Computed values

Task: estimate the LAK result for MgCd2SnO4 (Amm2) (+2% uniaxial strain along [010]).
Answer: electron effective mass m* 0.40 m₀